First-principles data

According to rev-vdW-DF2, the band of the Hf-O stretch of O bonded to Ge and Hf (mixed with the Ge-O stretch of O bonded to Ge and Hf; one mode per cell) at the reacting site after the step O-H* + HfCl4 → O-HfCl3* + HCl on Ge(100)-(2×1), with one OH and one H on each dimer, and every OH on the same side of the row (1.3 nm² cell) (remark: not checked against measurements; the product may have lower forms) has an IR intensity per cell from the dynamic dipole normal to the surface of 130 km/mol.

According to ωB97M-V/C-PCM//B3LYP-D4 with no outer waters, the aqueous speciation reaction [VO(OH)3] + HF = [VOF(OH)2] + H2O (remark: not checked against measurements, and ωB97M-V/SMD's mean absolute error on binding constants is 8.1 log units) has a log10 equilibrium constant (25 °C) of 3.9.

At the ωB97M-V//ωB97X-D3(BJ) level, the gas-phase dissociative ionization e⁻ + BClBr2 → BClBr + Br⁺ + 2 e⁻ (remark: not checked against measurements) shows a thermodynamic threshold (T = 0 K) of 15.97 eV.

According to rev-vdW-DF2, MoI2 adsorbed on the (110) facet of Mo5Si3 with Si as the terminating layer has a q_Bader(ads) of -0.42 e, an adsorption-induced work function change at a coverage of one adsorbate per 1.01 nm² of -0.51 eV and a highest harmonic vibrational frequency of the adsorbate of 220 cm⁻¹.

According to transition-state theory on r2SCAN-D4//PBE0-D3(BJ), the gas-phase reaction GeCl3(NHtBu) → GeCl3(NH2) + Me2C=CH2 (remark: not checked against measurements) has a log10(k∞/s⁻¹) at 200 °C of -11.9, a log10(k∞/s⁻¹) at 300 °C of -7.4 and a log10(k∞/s⁻¹) at 400 °C of -4.2.

At the PBEsol + Boltzmann transport with a constant mean free path level, NbPdSi in Pnma (r2SCAN structure, axes b < a < c) (remark: not checked against measurements) shows a [ρ(B) − ρ(0)]/ρ(0) (orbital, B ⊥ J, mean of three axes, Bλ = 100 T nm) of 2.6 %, a [ρ(B) − ρ(0)]/ρ(0) (orbital, B ⊥ J, mean of three axes, Bλ = 1000 T nm) of 65 %, an orbital magnetoresistance with field parallel to current (average of three axes, B times mean free path = 100 T nm) of 1.6 % and an orbital magnetoresistance with field parallel to current (average of three axes, B times mean free path = 1000 T nm) of 28 %.

At the rev-vdW-DF2 level, CH3C* + O* → CH2C* + OH* on W(110) (remark: not checked against measurements) shows a reaction energy with each species adsorbed separately of 1.21 eV.

According to HSE06 on r2SCAN+rVV10 geometries, an isolated slab with 2 metal-atom layers built from bulk P42/nmc Hf0.5Zr0.5O2 in the (001) orientation (2 H2O adsorbed on each side of the slab per 26 Å² cell, Hf and Zr on alternating planes, indexed to a 3.6 × 3.6 × 5.2 Å bulk cell) (remark: not checked against measurements) has a bulk energy difference ΔE, parent phase minus monoclinic (P21/c) phase of 124.3 meV per cation.

According to HSE06 on r2SCAN geometries, the metal atom (of those within 4 Å) whose 1s level changes most at an O vacancy (charge +2) in amorphous In-Ga-Zn oxide (In:Ga:Zn = 1:3:6) (remark: such values missed their lab check; a learned potential made the glass; some sites aren't minima in HSE06; some sites include a lasting rearrangement of the glass) has a magnitude of the ⁶⁷Zn quadrupole coupling constant C_Q, averaged over 12 sites where the metal is Zn of 46.6 MHz, a smallest absolute ⁶⁷Zn NQCC (C_Q) of 12 sites with Zn in that position of 13.1 MHz, a largest absolute ⁶⁷Zn NQCC (C_Q) of 12 sites with Zn in that position of 59.2 MHz, a 1σ scatter of absolute ⁶⁷Zn C_Q values over 12 sites occupied by Zn of 14.8 MHz, a size of the quadrupole coupling C_Q of ⁶⁷Zn (mean over the 9 sites where it's bonded to 3 O) of 54.1 MHz and a size of the quadrupole coupling C_Q of ⁶⁷Zn (mean over the 3 sites where it's bonded to 4 O) of 24.0 MHz.

At the r2SCAN-D4//ωB97X-D3(BJ) level, the gas-phase dissociative electron attachment e⁻ + SiMe2(OSiMe3)2 → (CH3)2SiOSi(CH3)2OSi(CH3)3 + CH3⁻ (parent molecule: octamethyltrisiloxane) (remark: not checked against measurements) shows a thermodynamic threshold (T = 0 K) of 3.80 eV.

According to r2SCAN+rVV10, Au adatom on a free-standing 1H-WSe2 monolayer containing a single top-layer Se vacancy (remark: not checked against measurements) has a penetration barrier from above, relative to the landing site of 5.67 eV and an E_a for penetration of the sheet from below, from the landing site of 3.43 eV.

According to r2SCAN-D4/SMD//B3LYP-D4, the aqueous oxidation of the Si-H bond of Si(SiH3)(NH2)(OH)-H (a cluster model of silicon with nitrogen) by H2O2 (3 additional explicit water molecules, 1 M etchant, stepwise oxidation) (remark: this method missed its lab check; probably overstates the barrier, as another protonated group would leave first) has a Gibbs energy of activation at 25 °C taken as the largest increase from the reactants or any preceding minimum of 41.6 kJ mol⁻¹ and a log10 of the Eyring rate constant per bond (s⁻¹) at 25 °C and 1 M etchant of 5.5.

At the harmonic transition-state theory on RPBE//rev-vdW-DF2 level, the reaction SiH2OH* → SiHOH* + H* on Si-terminated tetragonal MoSi2(112) (remark: the barrier may be too low, as DFT didn't follow the whole path) shows a log10(k_1/s⁻¹), forward step, T = 200 °C of 6.9, a log10(k_1/s⁻¹), forward step, T = 300 °C of 7.9, a log10(k_1/s⁻¹), forward step, T = 400 °C of 8.7 and a log10 of the reverse rate constant in s⁻¹ at 300 °C, per site at unit coverages of 4.1.

At the DFT-r2SCAN level, an In atom (bonded to 5 O; to 6 O without the defect; 2.78 Å from the defect) at an O vacancy (charge +2; the missing O was bonded to 4 In; nearest metals In at 1.8 Å, In at 2.2 Å, In at 2.2 Å, In at 2.8 Å and In at 3.6 Å) in amorphous In-Ga-Zn oxide (In:Ga:Zn = 5:1:6) (remark: not checked against measurements; a learned potential made the glass; includes a lasting rearrangement of the glass; without the cell's charged background, about 0.2 eV higher per unit of positive charge; with the core hole its sign may differ) shows an initial-state In 1s binding energy relative to the average for indium in the defect-free film of 0.33 eV and an In 1s binding energy shift without final-state effects, relative to the same atom in the absence of the defect of -0.12 eV.

According to rev-vdW-DF2//r2SCAN+rVV10, the etch step (*Ge)GeCl3 + Cl(g) → *Ge• + GeCl4(g) (Cl• breaking the last Ge-Ge back bond; once the site has reacted with 2 Cl2) on Cl-terminated Si0.5Ge0.5(100)-(2×1) surface with one Cl per dimer atom (starting site geometry: one Ge bound to Cl (2.17 Å), Cl (2.17 Å), Cl (2.18 Å) and Ge (2.57 Å), cell area: 1.22 nm²) (remark: not checked against measurements; includes the strain of a crowded layer; one random arrangement of the alloy; without the halogen atom's spin-orbit coupling) has an initial-state adsorption energy E_ads (negative values indicate binding) of -0.47 eV, a ΔE (separated reactants → separated products) of -3.19 eV and a reaction energy from the separated reactants to the adsorbed products, before desorption of -3.51 eV.

At the DFT-r2SCAN level, the Si-for-C substitution in the near-interface region of SiO2 on polar-oriented 4H-SiC (4H-SiC(000-1) C face against SiO2, interface 2, 0.4 Å into the 4H-SiC, 4 Si nearest neighbours) (remark: one site in one model; the same calculation in HSE06 missed its lab check) shows a (+1/0) charge transition level above the VBM of 4H-SiC of 0.15 eV.

At the HISS level, Te replacing O in α-quartz silicon dioxide in P3221 (total magnetic moment 2 μB for q = +2 and 1 μB for q = +1, metastable configuration at q = +2) (remark: such values missed their lab check) shows a relaxation energy in charge state +2, from the equilibrium geometry of charge state +1 of 2.51 eV and a relaxation energy in charge state +1, from the equilibrium geometry of charge state +2 of 1.66 eV.

At the scalar-relativistic LDA level, a free pair of neutral magnesium and manganese atoms (lowest-energy state found, with respect to the isolated atoms) (remark: not checked against measurements) shows an interatomic potential at 1 Å of 58.69 eV, an interatomic potential at 1.1 Å of 37.23 eV, an interatomic potential at 1.2 Å of 24.16 eV, an interatomic potential at 1.3 Å of 15.94 eV, an interatomic potential at 1.4 Å of 10.78 eV and an interatomic potential at 1.5 Å of 7.460 eV.

At the r2SCAN+rVV10 level, a surface Ru atom (bonded to 6 Al and 4 Ru, and to C of the adsorbate; 0.1 Å above the adsorbate-free surface's top heavy atom; one of 2 alike) beside intact adsorbed RuCp2 on clean RuAl(110) surface (adsorbate coverage of 1.00 per nm²) (remark: at best metastable, as a reacted form is lower) shows a smallest bond length d(Ru–Al) of 2.58 angstrom, a d_max(Ru–Al) of 2.64 angstrom, a minimum Ru–Ru bond length of 2.91 angstrom, a max. Ru-Ru bond distance of 3.04 angstrom and a surface–adsorbate Ru–C bond length of 2.46 angstrom.

According to DFT-r2SCAN, interstitial Ir in β-Si3N4 in P63/m (in its lowest form at each charge) (remark: not checked against measurements) has a minimum eigenvalue of the elastic dipole tensor P(q = -1), electron chemical potential at the VBM (positive for a defect that expands the host) of -5.8 eV, an elastic dipole P_mid (intermediate eigenvalue, positive for outward expansion of the crystal), charge -1, E_F = VBM of 13.6 eV and a largest eigenvalue of the defect force-dipole tensor at charge -1, with the Fermi level at the valence band edge (positive when the defect expands the lattice) of 17.5 eV.

At the r2SCAN ΔSCF on r2SCAN+rVV10 geometries level, a C atom (bonded to 3 H and Al, and to Ir of the surface) of intact adsorbed AlMe2(OiPr) on clean Ir(111) (adsorbate coverage of 0.98 per nm²) (remark: its lab check passed, but had no case like this; partly dissociated, with a bond stretched by over 18%) shows a C 1s core-level binding energy relative to E_F (calibrated against one experimental peak) of 283.60 eV.

At the HISS level, O-vacancy defect near the interface of an amorphous SiO2 film on amorphous InGaZnO4 (model #2) (1.8 Å into the amorphous SiO2 from interface 1, total charge 0, reaction: Si-Si + a free H atom → Si• + H-Si, or a bridge of H) (remark: one path at one site in one model; may include a change elsewhere in the stack; not checked against measurements) shows an energy of the initial state relative to the neutral site alone and a free H atom of 0.15 eV, an energy of the transition state relative to the neutral site alone and a free H atom of 0.22 eV and an energy of the final state relative to the neutral site alone and a free H atom of -2.48 eV.

At the DFT-PBEsol level, 5-atom W cluster on the Rh(111) surface (most stable isomer not lying flat on the surface) shows a closest W···W contact within the cluster of 2.42 angstrom, a closest contact with a surface Rh atom of 2.43 angstrom, a sum of the Bader charges of the cluster atoms of 1.84 e, a net Hirshfeld spin moment of the cluster of 0.0 μ_B and a metal–support adhesion energy of the whole cluster, with the free cluster held in its adsorbed shape (positive if bound) of 16.23 eV.

At the ωB97M-V//r2SCAN+rVV10 level, the reaction Ge2H6(g) → GeH3* + GeH3* (dissociative adsorption) at the two atoms of one dimer (bare Si and bare Si) on H-terminated Si0.75Ge0.25(001)-(2×1) apart from the reaction site, pseudomorphically strained to Si (−1.0%) (2.36 nm² surface cell) (remark: not checked against measurements; one random arrangement of the alloy) shows a binding energy before reaction (negative if bound) of -0.64 eV and an E(product) − E(separated reactants) of -2.78 eV.

According to DFT-r2SCAN, silicon carbide in P63mc (4H structure, (0001) plane under equal biaxial tensile strain, unconstrained out of plane) has an in-plane Cauchy stress (σ_1 + σ_2)/2 under 0.8% biaxial strain of 4.83 GPa, an in-plane Cauchy stress (σ_1 + σ_2)/2 under 2% biaxial strain of 11.5 GPa, an in-plane Cauchy stress (σ_1 + σ_2)/2 under 4% biaxial strain of 21.0 GPa, an in-plane Cauchy stress (σ_1 + σ_2)/2 under 6% biaxial strain of 28.8 GPa, an in-plane Cauchy stress (σ_1 + σ_2)/2 under 8% biaxial strain of 35.0 GPa and an in-plane Cauchy stress (σ_1 + σ_2)/2 under 10% biaxial strain of 39.8 GPa.

At the ωB97M-V//ωB97X-D3(BJ) level, the gas-phase ion-pair formation e⁻ + Ga(GeH3)Cl2 → GaCl2⁻ + GeH3⁺ + e⁻ (remark: not checked against measurements) shows a thermodynamic threshold (T = 0 K) of 7.57 eV.

According to DFT-r2SCAN, an In atom (neighbours O at 2.07, 2.12, 2.14, 2.16 and 2.26 Å; nearest metal Zn at 2.99 Å; 2.5 Å from the defect) at an O vacancy holding two H (charge +1; as two H on metals; the missing O was bonded to 2 In and 2 Zn; nearest metals Zn at 2.0 Å, In at 2.0 Å, Zn at 2.2 Å, In at 2.9 Å and Ga at 3.0 Å) in amorphous mixed oxide of indium, gallium and zinc in the atomic proportions 1:1:4 (remark: a learned potential made the glass; the structure isn't a minimum in HSE06; this method's Ga and In couplings were 30 to 70% too small in two measured radicals; the isotropic part lacks core polarization; this form is never the stable one in HSE06) has an isotropic ¹¹⁵In HFCC of -78.1 MHz, an A_min(¹¹⁵In) (hyperfine principal value of smallest magnitude) of -75.5 MHz, a principal hyperfine parameter A_ii of ¹¹⁵In (second largest in magnitude) of -78.2 MHz and a largest-magnitude principal value of the ¹¹⁵In hyperfine tensor of -80.5 MHz.

At the ωB97M-V//ωB97X-D3(BJ) level, dissociative electron capture by Zr(NH2) in the gas phase to form Zr⁻ and NH2 (remark: not checked against measurements; a ground state's spin is unsure; an atom's spin-orbit lowering may be too small) shows a thermodynamic threshold (T = 0 K) of 3.67 eV.

At the rev-vdW-DF2 level, adsorbed AlH(CH2CHCH2) on Al/Rh-terminated RhAl(110) shows a shortest Al-Rh distance (adsorbate Al, surface Rh) of 2.40 angstrom, a shortest bond between an Al atom of the adsorbate and an Al atom of the surface of 2.91 angstrom, a shortest H-Rh distance (adsorbate H, surface Rh) of 1.65 angstrom, a maximum Al-C bond length within the adsorbate of 2.52 angstrom, a maximum C-C bond length within the adsorbate of 1.48 angstrom and an Al-H bond length of the adsorbed species of 2.02 angstrom.

According to optB88-vdW//rev-vdW-DF2, AlH(CH3)2Cl on Al-terminated γ-TiAl(110) (remark: the same calculation in rev-vdW-DF2 missed its lab check; a bond is so stretched that an adsorbate may be little more than its pieces; some starts fell apart, so it may be short-lived) has an energy of formation from Al(s), CH4(g), HCl(g) and H2(g) of -1.41 eV.

At the ωB97M-V/C-PCM//B3LYP-D4 level, the aqueous cleavage of the Si-O bond of Si(OH)3-OH by OH⁻ (3 further explicit waters, etchant at 1 mol/L, associative path) (remark: this method missed its lab check) shows a Gibbs energy of activation at 25 °C taken as the largest increase from the reactants or any preceding minimum of 48.3 kJ mol⁻¹ and a log10 of the Eyring rate constant per bond (s⁻¹) at 25 °C and 1 M etchant of 4.3.

At the RPBE//r2SCAN+rVV10 level, the etch step CF3I(g) → CF3 (on 1 O) + I (on 2 Zn) (CF3I breaking its C-I bond) on bare amorphous InGaZnO4 (1.16 nm² cell) (remark: not checked against measurements; one patch of a glass that a learned potential made) shows a binding energy of the reactant to the surface (negative if bound) of -0.20 eV and an energy change on forming the product from the separated reactants of -1.94 eV.